Q: What does r²SCAN give for HfTa2Fe3 (P4/mmm, #123)?
A: The n(Hf 5d) per atom summed over filled states is 3.2, the band center ε_5d − EF of occupied Hf states is -2.30 eV, the n(Ta 5d) per atom summed over filled states is 4.1, the band center ε_5d − EF of occupied Ta states is -2.82 eV, the n(Fe 3d) per atom summed over filled states is 6.9 and the band center ε_3d − EF of occupied Fe states is -2.02 eV.

Q: What does r²SCAN give for BaP2TeS8 (R-3, #148)?
A: The n(S 3p) per atom summed over filled states is 4.6 and the centroid of the occupied S 3p PDOS (E_VBM = 0) is -2.35 eV.

Q: What does r²SCAN give for Mg2Ag3Ga (Cmmm)?
A: The n(Ag 4d) per atom summed over filled states is 9.8, the band center ε_4d − EF of occupied Ag states is -5.54 eV, the n(Ga 4s) per atom summed over filled states is 1.5, the band center ε_4s − EF of occupied Ga states is -6.42 eV, the n(Ga 4p) per atom summed over filled states is 3.0 and the band center ε_4p − EF of occupied Ga states is -3.17 eV.

Task: estimate the r²SCAN result for Eu3In2O7 (Cmc2_1, #36).
Answer: n(In 5p) per atom summed over filled states 0.7, band center ε_5p − EF of occupied In states -4.34 eV, n(O 2p) per atom summed over filled states 4.9 and band center ε_2p − EF of occupied O states -3.23 eV

Task: estimate the r²SCAN result for rock-salt NaCl (Fm-3m).
Answer: n(Cl 3p) per atom summed over filled states 5.8 and centroid of the occupied Cl 3p PDOS (E_VBM = 0) -0.79 eV

Q: What does r2SCAN+rVV10 give for La7ReCl12 (R-3, #148)?
A: The n(La 5d) per atom summed over filled states is 1.7, the centroid of the occupied La 5d PDOS (E_VBM = 0) is -3.43 eV, the n(La 4f) per atom summed over filled states is 0.2, the centroid of the occupied La 4f PDOS (E_VBM = 0) is -2.84 eV, the n(Re 5d) per atom summed over filled states is 5.9 and the centroid of the occupied Re 5d PDOS (E_VBM = 0) is -1.72 eV.

Q: What does r²SCAN give for FeGeOTe (P4/nmm, #129)?
A: The n(Fe 3d) per atom summed over filled states is 6.1, the band center ε_3d − EF of occupied Fe states is -4.19 eV, the n(Ge 4s) per atom summed over filled states is 1.8, the band center ε_4s − EF of occupied Ge states is -7.89 eV, the n(Ge 4p) per atom summed over filled states is 2.1 and the band center ε_4p − EF of occupied Ge states is -3.55 eV.

Task: estimate the r2SCAN+rVV10 result for Ba2InAsS5 (Cmc2_1, #36).
Answer: n(Ba 5p) per atom summed over filled states 6.0, centroid of the occupied Ba 5p PDOS (E_VBM = 0) -12.06 eV, n(As 4s) per atom summed over filled states 1.9, centroid of the occupied As 4s PDOS (E_VBM = 0) -9.74 eV, n(As 4p) per atom summed over filled states 2.6 and n(In 5s) per atom summed over filled states 0.9

Task: estimate the r²SCAN result for Sr2ScZn3Sn4 (P-4m2).
Answer: n(Sc 3d) per atom summed over filled states 1.9, band center ε_3d − EF of occupied Sc states -1.76 eV, n(Zn 3d) per atom summed over filled states 10, band center ε_3d − EF of occupied Zn states -7.90 eV, n(Sn 5s) per atom summed over filled states 1.7 and band center ε_5s − EF of occupied Sn states -7.62 eV

Task: estimate the r2SCAN+rVV10 result for Na2Sc2UTe6 (C2/m, #12).
Answer: n(Sc 3d) per atom summed over filled states 1.6, centroid of the occupied Sc 3d PDOS (E_VBM = 0) -2.07 eV, n(U 6d) per atom summed over filled states 2.5, n(U 5f) per atom summed over filled states 2.9, centroid of the occupied U 5f PDOS (E_VBM = 0) -0.59 eV and n(Te 5s) per atom summed over filled states 1.7

Task: estimate the r²SCAN result for Ta2Ni2Ga (Cmmm).
Answer: n(Ta 5d) per atom summed over filled states 4.1, band center ε_5d − EF of occupied Ta states -2.58 eV, n(Ni 3d) per atom summed over filled states 8.8, band center ε_3d − EF of occupied Ni states -2.35 eV, n(Ga 4s) per atom summed over filled states 1.1 and band center ε_4s − EF of occupied Ga states -7.37 eV

Task: estimate the r²SCAN result for YRh4ZnAl2 (P4/mmm, #123).
Answer: n(Al 3p) per atom summed over filled states 2.1 and band center ε_3p − EF of occupied Al states -3.48 eV

Q: What does r²SCAN give for La8RhZn2 (C2/m, #12)?
A: The n(Zn 3d) per atom summed over filled states is 9.9 and the band center ε_3d − EF of occupied Zn states is -7.07 eV.

Task: estimate the r²SCAN result for LaIrSn5 (P4/mmm).
Answer: n(La 5d) per atom summed over filled states 2.3, band center ε_5d − EF of occupied La states -3.58 eV, n(La 4f) per atom summed over filled states 0.3, band center ε_4f − EF of occupied La states -1.44 eV, n(Ir 5d) per atom summed over filled states 8.2 and band center ε_5d − EF of occupied Ir states -3.31 eV

Q: What does r²SCAN give for CrPt4CuGa2 (P4/mmm, #123)?
A: The n(Ga 4s) per atom summed over filled states is 1.2, the band center ε_4s − EF of occupied Ga states is -7.65 eV, the n(Ga 4p) per atom summed over filled states is 2.4 and the band center ε_4p − EF of occupied Ga states is -4.63 eV.

Task: estimate the r2SCAN+rVV10 result for C12H8CdN8 (C2/c, #15).
Answer: n(Cd 4d) per atom summed over filled states 10, centroid of the occupied Cd 4d PDOS (E_VBM = 0) -6.90 eV, n(C 2p) per atom summed over filled states 2.7, centroid of the occupied C 2p PDOS (E_VBM = 0) -5.28 eV, n(N 2p) per atom summed over filled states 3.4 and centroid of the occupied N 2p PDOS (E_VBM = 0) -4.36 eV

Q: What does r²SCAN give for BaGa2Al2 (I4/mmm, #139)?
A: The n(Ba 5p) per atom summed over filled states is 5.9, the band center ε_5p − EF of occupied Ba states is -13.73 eV, the n(Ga 4s) per atom summed over filled states is 1.1, the band center ε_4s − EF of occupied Ga states is -6.83 eV, the n(Ga 4p) per atom summed over filled states is 2.6 and the band center ε_4p − EF of occupied Ga states is -2.99 eV.

Task: estimate the r2SCAN+rVV10 result for ordered W0.5Mo0.5Se0.5S1.5 (P3m1, #156).
Answer: n(W 5d) per atom summed over filled states 4.9, n(Mo 4d) per atom summed over filled states 5.2, centroid of the occupied Mo 4d PDOS (E_VBM = 0) -3.37 eV, n(Se 4p) per atom summed over filled states 4.2, centroid of the occupied Se 4p PDOS (E_VBM = 0) -3.43 eV and n(S 3p) per atom summed over filled states 4.3

Task: estimate the r2SCAN+rVV10 result for C10H15ClN4O2S (P-1, #2).
Answer: n(N 2p) per atom summed over filled states 3.3, centroid of the occupied N 2p PDOS (E_VBM = 0) -6.09 eV, n(S 3p) per atom summed over filled states 4.4, centroid of the occupied S 3p PDOS (E_VBM = 0) -1.06 eV, n(Cl 3p) per atom summed over filled states 5.7 and centroid of the occupied Cl 3p PDOS (E_VBM = 0) -1.51 eV

Task: estimate the r2SCAN+rVV10 result for K2MoOS3 (Pnma, #62).
Answer: n(K 3p) per atom summed over filled states 6.0, centroid of the occupied K 3p PDOS (E_VBM = 0) -12.67 eV, n(Mo 4d) per atom summed over filled states 4.5, centroid of the occupied Mo 4d PDOS (E_VBM = 0) -3.57 eV, n(O 2p) per atom summed over filled states 4.7 and centroid of the occupied O 2p PDOS (E_VBM = 0) -3.45 eV

Task: estimate the r²SCAN result for Heusler LiNi2Ge.
Answer: n(Ni 3d) per atom summed over filled states 9.0, band center ε_3d − EF of occupied Ni states -2.06 eV, n(Ge 4s) per atom summed over filled states 1.4, band center ε_4s − EF of occupied Ge states -9.91 eV, n(Ge 4p) per atom summed over filled states 3.4 and band center ε_4p − EF of occupied Ge states -4.29 eV

Q: What does r2SCAN+rVV10 give for C14H14Sn (P-1, #2)?
A: The n(H 1s) per atom summed over filled states is 0.6 and the centroid of the occupied H 1s PDOS (E_VBM = 0) is -5.42 eV.

Task: estimate the r2SCAN+U result for Ba2AlCr2F11 (P3_2, #145).
Answer: n(Ba 5p) per atom summed over filled states 6.0, centroid of the occupied Ba 5p PDOS (E_VBM = 0) -12.50 eV, n(Al 3p) per atom summed over filled states 0.5, centroid of the occupied Al 3p PDOS (E_VBM = 0) -6.90 eV, n(Cr 3d) per atom summed over filled states 4.3 and centroid of the occupied Cr 3d PDOS (E_VBM = 0) -1.40 eV

Task: estimate the r²SCAN result for Gd2Zn17 (P63/mmc).
Answer: n(Gd 5d) per atom summed over filled states 3.2, band center ε_5d − EF of occupied Gd states -2.16 eV, n(Gd 4f) per atom summed over filled states 7.0, band center ε_4f − EF of occupied Gd states -5.49 eV, n(Zn 3d) per atom summed over filled states 10 and band center ε_3d − EF of occupied Zn states -7.76 eV

Q: What does r²SCAN give for PdPtGe2 (P21/m)?
A: The n(Pd 4d) per atom summed over filled states is 9.2, the band center ε_4d − EF of occupied Pd states is -3.98 eV, the n(Pt 5d) per atom summed over filled states is 8.9, the band center ε_5d − EF of occupied Pt states is -4.35 eV, the n(Ge 4s) per atom summed over filled states is 1.5 and the band center ε_4s − EF of occupied Ge states is -9.17 eV.

Task: estimate the r²SCAN result for cubic double perovskite Ba2YbTaO6.
Answer: n(Ta 5d) per atom summed over filled states 2.4, centroid of the occupied Ta 5d PDOS (E_VBM = 0) -3.82 eV, n(O 2p) per atom summed over filled states 5.1 and centroid of the occupied O 2p PDOS (E_VBM = 0) -2.36 eV

Q: What does r²SCAN give for Ti2NiIr (Fm-3m, #225)?
A: The n(Ti 3d) per atom summed over filled states is 2.9, the band center ε_3d − EF of occupied Ti states is -2.78 eV, the n(Ni 3d) per atom summed over filled states is 8.9, the band center ε_3d − EF of occupied Ni states is -2.23 eV, the n(Ir 5d) per atom summed over filled states is 7.9 and the band center ε_5d − EF of occupied Ir states is -4.14 eV.

Q: What does r²SCAN give for Zr3Ni2Cu4 (P-62m)?
A: The n(Zr 4d) per atom summed over filled states is 3.2, the band center ε_4d − EF of occupied Zr states is -2.40 eV, the n(Ni 3d) per atom summed over filled states is 8.8, the band center ε_3d − EF of occupied Ni states is -2.39 eV, the n(Cu 3d) per atom summed over filled states is 9.7 and the band center ε_3d − EF of occupied Cu states is -3.26 eV.

Task: estimate the r2SCAN+rVV10 result for C10H12Cl2O4 (P2_1/c, #14).
Answer: n(Cl 3p) per atom summed over filled states 5.2 and centroid of the occupied Cl 3p PDOS (E_VBM = 0) -1.93 eV

Task: estimate the r²SCAN result for SrAu6InSb2 (Cmcm, #63).
Answer: n(Au 5d) per atom summed over filled states 9.7, band center ε_5d − EF of occupied Au states -4.77 eV, n(In 5s) per atom summed over filled states 1.4, band center ε_5s − EF of occupied In states -6.13 eV, n(In 5p) per atom summed over filled states 2.4 and band center ε_5p − EF of occupied In states -3.80 eV

Task: estimate the r²SCAN result for Mg2HfPt (F-43m).
Answer: n(Hf 5d) per atom summed over filled states 3.7, centroid of the occupied Hf 5d PDOS (E_VBM = 0) -1.86 eV, n(Pt 5d) per atom summed over filled states 9.0 and centroid of the occupied Pt 5d PDOS (E_VBM = 0) -3.61 eV

Task: estimate the r²SCAN result for Ho(CH3ON)2(HCO2)3 (C2, #5).
Answer: n(N 2p) per atom summed over filled states 4.1, centroid of the occupied N 2p PDOS (E_VBM = 0) -5.19 eV, n(H 1s) per atom summed over filled states 0.7, centroid of the occupied H 1s PDOS (E_VBM = 0) -5.99 eV, n(Ho 5d) per atom summed over filled states 1.2 and centroid of the occupied Ho 5d PDOS (E_VBM = 0) -3.96 eV